With r2SCAN+rVV10, we obtain for Ba2PdAuP2 (P-6m2, hexagonal) a plasma frequency of 3.45 eV, a v_F,rms of 7.45 ×10⁵ m/s, a ρλ of 31.3 ×10⁻¹⁶ Ω m², a minimum plasma energy ħω_p of 0.25 eV, a largest intraband plasma frequency of 4.22 eV and a ρλ product along the best axis of 20.9 ×10⁻¹⁶ Ω m². Calculations on KSrPd4 (F-43m) with DFT-r2SCAN yield a plasma frequency of 3.54 eV, a v_F,rms of 4.61 ×10⁵ m/s and a ρλ of 18.9 ×10⁻¹⁶ Ω m². Calculations on ScZrMo4 (F-43m, cubic) with DFT-r2SCAN yield a plasma frequency of 4.90 eV, a v_F,rms of 4.59 ×10⁵ m/s and a ρλ of 10.8 ×10⁻¹⁶ Ω m². Calculations on Cr2Ir (Fd-3m) with DFT-r2SCAN yield a plasma frequency of 4.45 eV, a v_F,rms of 3.86 ×10⁵ m/s and a ρλ of 10.5 ×10⁻¹⁶ Ω m². Calculations on CaLa2MgRu (P4/mmm, tetragonal) with DFT-r2SCAN yield a plasma frequency of 2.82 eV, a v_F,rms of 3.63 ×10⁵ m/s, a ρλ of 24.8 ×10⁻¹⁶ Ω m², a minimum plasma energy ħω_p of 2.56 eV, a largest intraband plasma frequency of 2.94 eV and a ρλ product along the best axis of 23.3 ×10⁻¹⁶ Ω m². Calculations on Au14InSn (P4/mmm, tetragonal) with DFT-r2SCAN yield a plasma frequency of 6.91 eV, a v_F,rms of 10.2 ×10⁵ m/s, a ρλ of 11.0 ×10⁻¹⁶ Ω m², a minimum plasma energy ħω_p of 6.66 eV, a largest intraband plasma frequency of 7.03 eV and a ρλ product along the best axis of 10.8 ×10⁻¹⁶ Ω m². With DFT-r2SCAN, we obtain for Y3Mg2Ag (P4/mmm, tetragonal) a plasma frequency of 3.45 eV, a v_F,rms of 3.92 ×10⁵ m/s, a ρλ of 16.9 ×10⁻¹⁶ Ω m², a minimum plasma energy ħω_p of 3.31 eV, a largest intraband plasma frequency of 3.52 eV and a ρλ product along the best axis of 16.3 ×10⁻¹⁶ Ω m². Calculations on BaIrGa3 (Imma, orthorhombic) with DFT-r2SCAN yield a plasma frequency of 1.83 eV, a v_F,rms of 3.23 ×10⁵ m/s, a ρλ of 49.1 ×10⁻¹⁶ Ω m², a minimum plasma energy ħω_p of 1.80 eV, a largest intraband plasma frequency of 1.87 eV and a ρλ product along the best axis of 47.2 ×10⁻¹⁶ Ω m². Calculations on Sc4HfRu (P4/mmm, tetragonal) with DFT-r2SCAN yield a plasma frequency of 2.69 eV, a v_F,rms of 2.59 ×10⁵ m/s, a ρλ of 19.1 ×10⁻¹⁶ Ω m², a minimum plasma energy ħω_p of 1.77 eV, a largest intraband plasma frequency of 3.04 eV and a ρλ product along the best axis of 15.2 ×10⁻¹⁶ Ω m². With DFT-r2SCAN, we obtain for ScZn2In (Ama2, orthorhombic) a plasma frequency of 4.66 eV, a v_F,rms of 6.55 ×10⁵ m/s, a ρλ of 15.6 ×10⁻¹⁶ Ω m², a minimum plasma energy ħω_p of 3.87 eV, a largest intraband plasma frequency of 5.45 eV and a ρλ product along the best axis of 12.5 ×10⁻¹⁶ Ω m². With DFT-r2SCAN, we obtain for ThRh2Si2 (I4/mmm) a plasma frequency of 4.14 eV, a v_F,rms of 4.51 ×10⁵ m/s, a ρλ of 14.2 ×10⁻¹⁶ Ω m², a minimum plasma energy ħω_p of 3.58 eV, a largest intraband plasma frequency of 5.07 eV and a ρλ product along the best axis of 10.6 ×10⁻¹⁶ Ω m². With DFT-r2SCAN, we obtain for Ba2LaZrO6 (C2/m) a plasma frequency of 1.77 eV, a v_F,rms of 1.75 ×10⁵ m/s, a ρλ of 30.1 ×10⁻¹⁶ Ω m², a minimum plasma energy ħω_p of 1.64 eV, a largest intraband plasma frequency of 1.93 eV and a ρλ product along the best axis of 26.0 ×10⁻¹⁶ Ω m².